{"formula": "monoclinic HfTi₂GeO₈", "sg": "Cm", "case": "point defect Zr_Ti (5-fold site), substitution level 1/6", "xc": "PBEsol", "energy of substitution [eV]": -0.8}
{"formula": "tetragonal Ca₅GaGe₂", "sg": "I4/mcm", "case": "point defect Si_Ga, substitution level 1/4", "xc": "PET-MAD-S 1.6 (machine-learned potential)", "energy of substitution [eV]": -0.4}
{"formula": "trigonal Ga₃AlN₂P₂", "sg": "P3m1", "case": "point defect C_N (next to 1 Al and 3 Ga), substitution level 1/8", "xc": "r²SCAN", "remark": "doubtful", "energy of substitution [eV]": 1.8}
{"formula": "rhombohedral InGaAl₂O₆", "sg": "R-3", "case": "point defect Sn_In, substitution level 1/4", "xc": "MACE-MPA-0 (machine-learned potential)", "energy of substitution [eV]": 0.1}
{"formula": "trigonal ordered GaTe₀.₂₅S₀.₇₅", "sg": "P3m1", "case": "point defect Bi_Te, substitution level 1/4", "xc": "rVV10", "remark": "doubtful", "energy of substitution [eV]": 0.9}
{"formula": "Ti3Ta2Al2C3", "sg": "R3m", "case": "Sn substituting for Al (next to 6 Al, 3 Ta and 3 Ti), 1 in 8", "xc": "SevenNet-l3i5 (machine-learned potential)", "energy of substitution [eV]": 0.3}
{"formula": "orthorhombic RuB₂", "case": "point defect Lu_Ru, substitution level 1/8", "xc": "r²SCAN", "energy of substitution [eV]": 1.9}
{"formula": "hexagonal W₂N₃", "case": "point defect O_N (3-fold site), substitution level 1/24", "xc": "LDA", "remark": "doubtful: it includes the strain energy of another functional's geometry", "energy of substitution [eV]": -3.2}
{"formula": "orthorhombic PtSi", "sg": "Pnma", "case": "point defect Zr_Pt, substitution level 1/16", "xc": "PET-OMat-S (machine-learned potential)", "energy of substitution [eV]": 0.7}
{"formula": "orthorhombic Ti₂RuNiGe₂", "sg": "Pmn2₁", "case": "point defect In_Ge (next to 1 Ni, 3 Ru and 5 Ti), substitution level 1/8", "xc": "PET-MAD-S 1.6 (machine-learned potential)", "energy of substitution [eV]": 2.2}
{"formula": "monoclinic AgGeTaO₅", "sg": "C2/c", "case": "point defect Pt_Ag, substitution level 1/4", "xc": "HSE06", "remark": "doubtful: it includes the strain energy of another functional's geometry", "energy of substitution [eV]": 2.8}
{"formula": "brownmillerite-type Ca₂Al₂O₅", "case": "point defect S_O (site 3 of 3), substitution level 1/20", "xc": "r2SCAN+D3(BJ)-ATM", "energy of substitution [eV]": 3.6}